{"formula": "rutile SnO2", "sg": "P42/mnm, tetragonal", "case": "Ag_Sn, charge 0, spin 1/2, about C2h symmetry, nucleus: Sn with 6 O at 2.02 to 2.07 Å, 3.74 Å from the atom with the most spin, mean of 2 alike", "xc": "PBEsol on HSE06 geometries", "remark": "the isotropic part lacks core polarization", "isotropic component of the tin-119 hyperfine tensor [MHz]": 24.9, "anisotropic part (A∥ − a)/2 of the ¹¹⁹Sn hyperfine interaction [MHz]": -5.08}